DFT results

We ran DFT-HSE06 on H in an interstitial position complexed with substitutional C on the O site in bixbyite In2O3 [Ia-3] (charge 0, spin 1/2, about C1 symmetry, nucleus: O with 4 In at 2.15 to 2.24 Å, 2.94 Å from the atom with the most spin) (remark: this charge is never the stable one) and found that its smallest-magnitude principal value of the ¹⁷O hyperfine tensor is -23.8 MHz, its ¹⁷O A-tensor eigenvalue of intermediate magnitude is -24.1 MHz, its ¹⁷O principal hyperfine coupling constant (largest in magnitude) is -67.8 MHz and its core-polarization contribution to the ¹⁷O isotropic hyperfine coupling constant is 12.2 MHz. We ran DFT-HSE06 on substitutional N on the O site complexed with substitutional F on the O site in zircon (ZrSiO4) (charge -1, spin 1/2, about Cs symmetry, nucleus: O with 1 Si at 1.63 Å and 2 Zr at 2.18 to 2.32 Å, 2.32 Å from the atom with the most spin) (remark: this charge is never the stable one) and found that its smallest-magnitude principal value of the ¹⁷O hyperfine tensor is -0.01 MHz, its ¹⁷O A-tensor eigenvalue of intermediate magnitude is 2.23 MHz, its ¹⁷O principal hyperfine coupling constant (largest in magnitude) is 2.35 MHz and its core-polarization contribution to the ¹⁷O isotropic hyperfine coupling constant is 0.01 MHz. When substitutional Ag on the Zr site in monoclinic ZrO2 (charge 0, spin 1/2, about C1 symmetry, nucleus: O with 1 Ag at 1.98 Å and 2 Zr at 2.10 to 2.15 Å, 2.77 Å from the atom with the most spin) is calculated with DFT-HSE06 (remark: a lower, rearranged state exists), the smallest-magnitude principal value of the ¹⁷O hyperfine tensor is -2.59 MHz, the ¹⁷O A-tensor eigenvalue of intermediate magnitude is -2.81 MHz, the ¹⁷O principal hyperfine coupling constant (largest in magnitude) is -14.2 MHz and the core-polarization contribution to the ¹⁷O isotropic hyperfine coupling constant is 3.09 MHz. We ran DFT-HSE06 on H in an interstitial position complexed with substitutional Fe on the Ga site in monoclinic Ga2O3 (charge 0, spin 2, on the Ga site with 6 O at a mean 2.00 Å, about C1 symmetry, nucleus: O with 3 Ga at 1.85 to 2.08 Å and 1 Fe at 2.07 Å, 2.07 Å from the atom with the most spin) and found that its smallest-magnitude principal value of the ¹⁷O hyperfine tensor is -7.53 MHz, its ¹⁷O A-tensor eigenvalue of intermediate magnitude is -7.80 MHz, its ¹⁷O principal hyperfine coupling constant (largest in magnitude) is -12.9 MHz and its core-polarization contribution to the ¹⁷O isotropic hyperfine coupling constant is 1.23 MHz. When F on O's site next to Sc on Hf's site in HfO2 [Pca21] (charge +1, spin 1/2, on the O site with 3 Hf at a mean 2.10 Å, about C1 symmetry, nucleus: O with 3 Hf at 2.03 to 2.23 Å, 2.56 Å from the atom with the most spin) is calculated with DFT-HSE06 (remark: a lower, rearranged state exists; the electron may be partly the host's own), the smallest-magnitude principal value of the ¹⁷O hyperfine tensor is 1.22 MHz, the ¹⁷O A-tensor eigenvalue of intermediate magnitude is 1.54 MHz, the ¹⁷O principal hyperfine coupling constant (largest in magnitude) is -49.9 MHz and the core-polarization contribution to the ¹⁷O isotropic hyperfine coupling constant is 14.5 MHz. When substitutional S on the O site complexed with substitutional Mg on the Si site in alpha-quartz SiO2 [P3_221] (charge -1, spin 1/2, about C1 symmetry, nucleus: O with 1 Si at 1.57 Å and 1 Mg at 1.89 Å, 2.67 Å from the atom with the most spin) is calculated with DFT-HSE06, the smallest-magnitude principal value of the ¹⁷O hyperfine tensor is -29.5 MHz, the ¹⁷O A-tensor eigenvalue of intermediate magnitude is -29.7 MHz, the ¹⁷O principal hyperfine coupling constant (largest in magnitude) is -86.4 MHz and the core-polarization contribution to the ¹⁷O isotropic hyperfine coupling constant is 15.3 MHz. We ran DFT-HSE06 on Ga on Al's site next to interstitial O in alpha-Al2O3 [R-3c] (charge +1, spin 1/2, about C1 symmetry, nucleus: O with 3 Al at 1.87 to 2.01 Å and 1 Ga at 2.06 Å, 3.39 Å from the atom with the most spin) and found that its smallest-magnitude principal value of the ¹⁷O hyperfine tensor is -4.33 MHz, its ¹⁷O A-tensor eigenvalue of intermediate magnitude is -4.36 MHz, its ¹⁷O principal hyperfine coupling constant (largest in magnitude) is -20.4 MHz and its core-polarization contribution to the ¹⁷O isotropic hyperfine coupling constant is 4.19 MHz. We ran DFT-HSE06 on N on O's site next to Y on Ge's site in α-quartz GeO2 [P3121] (charge +1, spin 1/2, about C1 symmetry, nucleus: O with 2 Ge at 1.79 to 1.81 Å and 1 Y at 2.81 Å, 2.85 Å from the atom with the most spin) (remark: a lower, rearranged state exists) and found that its smallest-magnitude principal value of the ¹⁷O hyperfine tensor is 2.43 MHz, its ¹⁷O A-tensor eigenvalue of intermediate magnitude is 3.95 MHz, its ¹⁷O principal hyperfine coupling constant (largest in magnitude) is 4.35 MHz and its core-polarization contribution to the ¹⁷O isotropic hyperfine coupling constant is 0.28 MHz. When substitutional Zn on the Ti site in rutile TiO2 [P4_2/mnm] (charge -1, spin 1/2, about Cs symmetry, nucleus: O with 3 Ti at 1.93 to 1.98 Å, 2.68 Å from the atom with the most spin, mean of 2 alike) is calculated with DFT-HSE06 (remark: this charge is never the stable one), the smallest-magnitude principal value of the ¹⁷O hyperfine tensor is 0.03 MHz, the ¹⁷O A-tensor eigenvalue of intermediate magnitude is 0.16 MHz, the ¹⁷O principal hyperfine coupling constant (largest in magnitude) is -12.1 MHz and the core-polarization contribution to the ¹⁷O isotropic hyperfine coupling constant is 3.26 MHz. We ran DFT-HSE06 on substitutional Ni on the Zn site in zincite (ZnO) (charge 0, spin 1, about Cs symmetry, nucleus: O with 4 Zn at 1.97 to 1.98 Å, 4.95 Å from the atom with the most spin) and found that its smallest-magnitude principal value of the ¹⁷O hyperfine tensor is -0.52 MHz, its ¹⁷O A-tensor eigenvalue of intermediate magnitude is -0.52 MHz, its ¹⁷O principal hyperfine coupling constant (largest in magnitude) is -1.13 MHz and its core-polarization contribution to the ¹⁷O isotropic hyperfine coupling constant is 0.10 MHz. When a Si-on-Hf antisite complexed with substitutional P on the Si site in zircon-type HfSiO4 (charge 0, spin 1/2, about C1 symmetry, nucleus: O with 2 Si at 1.66 to 1.77 Å and 1 Hf at 2.29 Å, 1.77 Å from the atom with the most spin) is calculated with DFT-HSE06, the smallest-magnitude principal value of the ¹⁷O hyperfine tensor is -74.0 MHz, the ¹⁷O A-tensor eigenvalue of intermediate magnitude is -74.6 MHz, the ¹⁷O principal hyperfine coupling constant (largest in magnitude) is -99.3 MHz and the core-polarization contribution to the ¹⁷O isotropic hyperfine coupling constant is 5.26 MHz. When substitutional N on the O site complexed with substitutional N on the O site in A-La2O3 (charge +1, spin 1/2, on the O site with 6 La at a mean 2.73 Å and the O site with 4 La at a mean 2.39 Å, about Cs symmetry, nucleus: O with 4 La at 2.36 to 2.46 Å, 4.8 Å from the atom with the most spin) is calculated with DFT-HSE06 (remark: this charge is never the stable one), the smallest-magnitude principal value of the ¹⁷O hyperfine tensor is -2.37 MHz, the ¹⁷O A-tensor eigenvalue of intermediate magnitude is -2.42 MHz, the ¹⁷O principal hyperfine coupling constant (largest in magnitude) is -4.91 MHz and the core-polarization contribution to the ¹⁷O isotropic hyperfine coupling constant is 0.61 MHz.